Fe4RhPt (F-43m, #216) by r²SCAN -> magnetic moment at the Fe site 2.90 μ_B, magnetic moment at the Rh site 0.76 μ_B, magnetic moment at the Pt site 0.38 μ_B
K3NpO4 (P2/c, #13) by r²SCAN -> magnetic moment at the Np site 1.78 μ_B
Ac4Ni3FeO12 (P-1) by r²SCAN+U -> magnetic moment at the Fe site 3.64 μ_B
Hf6MnPt2 (Amm2) by r²SCAN -> magnetic moment at the Mn site 0.82 μ_B
MnFePd4Ga2 (P4/mmm) by r²SCAN -> magnetic moment at the Mn site 4.13 μ_B, magnetic moment at the Fe site 3.30 μ_B, magnetic moment at the Pd site 0.13 μ_B
SrCa2CuF8 (P-1, #2) by r²SCAN+U -> magnetic moment at the Cu site 0.79 μ_B
Rb4KZn3F12 (Im-3m, #229) by r²SCAN -> magnetic moment at the Zn site 0.12 μ_B
Sr8Cr3RuO16 (I422, #97) by r²SCAN+U -> magnetic moment at the Ru site -1.41 μ_B
CoGe2 (Pnnm) by r²SCAN -> magnetic moment at the Co site 0.99 μ_B
Rb3YbV2O8 (P-3m1) by r²SCAN -> magnetic moment at the Yb site 0.94 μ_B
Tl2CeAcSe4 (P2/m, #10) by r²SCAN+rVV10 -> magnetic moment at the Ce site 1.02 μ_B
EuPd3S4 (Pm-3n) by r²SCAN -> magnetic moment at the Eu site 6.53 μ_B
PbVF6 (P-1, #2) by r²SCAN+U -> magnetic moment at the V site 0.78 μ_B
SrYbAl3O7 (Cmm2, #35) by r²SCAN -> magnetic moment at the Yb site 0.92 μ_B
NiNF (P-3m1, #164) by r²SCAN+rVV10 -> magnetic moment at the Ni site 1.21 μ_B, magnetic moment at the N site -0.12 μ_B, magnetic moment at the F site 0.09 μ_B
LaCo5P2 (Immm, #71) by r²SCAN -> magnetic moment at the La site -0.09 μ_B
MnFeCo2P2 (Pmc2_1, #26) by r²SCAN -> magnetic moment at the Mn site 3.23 μ_B, magnetic moment at the Fe site 0.60 μ_B
Na4LiVCl8 (Cmmm, #65) by r²SCAN+U -> magnetic moment at the V site 1.77 μ_B
LaCoNiAs2 (P4/nmm) by r²SCAN -> magnetic moment at the La site -0.03 μ_B, magnetic moment at the Co site 1.11 μ_B
ScCo4Zn8 (I4/mmm, #139) by r²SCAN -> magnetic moment at the Sc site 0.03 μ_B, magnetic moment at the Co site 1.54 μ_B
Hf2ZrFe2Pd2As4 (Pm, #6) by r²SCAN -> magnetic moment at the Zr site -0.18 μ_B
Hg3VO2F6 (C2/m) by r²SCAN+U+rVV10 -> magnetic moment at the V site 0.79 μ_B
Sr2NiPt4Ga3 (P-4m2, #115) by r²SCAN -> magnetic moment at the Ni site 0.49 μ_B
Ti2NbFe3 (P4/mmm, #123) by r²SCAN -> magnetic moment at the Ti site -0.85 μ_B, magnetic moment at the Nb site -0.57 μ_B
Sr12MgZn6 (Im-3, #204) by r²SCAN -> magnetic moment at the Mg site 0.33 μ_B
RbSrMoF6 (Imma, #74) by r²SCAN+U -> magnetic moment at the Mo site 1.71 μ_B
Y8C4Bi (C2/m, #12) by r²SCAN -> magnetic moment at the Bi site -0.08 μ_B
Y3FeZn (C2/m, #12) by r²SCAN -> magnetic moment at the Fe site 2.50 μ_B
Y3Sc3IrTe2 (P-62m) by r²SCAN -> magnetic moment at the Y site 0.07 μ_B, magnetic moment at the Sc site 0.11 μ_B, magnetic moment at the Ir site 0.06 μ_B
Y3AuN (Pm-3m, #221) by r²SCAN -> magnetic moment at the Y site 0.07 μ_B, magnetic moment at the Au site 0.10 μ_B
La4ScZn5 (P4/mmm, #123) by r²SCAN -> magnetic moment at the Sc site 0.08 μ_B
Ba10NiTi8NbO30 (I4/mmm, #139) by r²SCAN+U -> magnetic moment at the Ni site 1.41 μ_B